Computed values

* InGaZnO$_{4}$ (amorphous, low density, 5.53 g/cm³), O atom (bonded to 1 In and 2 Ga at 1.85 to 2.28 Å), defect-free, melt-quenched sample 4: r2SCAN (remark: such values missed their lab check; a learned potential made the glass) ¹⁷O quadrupolar coupling constant C_Q 5.63 MHz, η (EFG) 0.44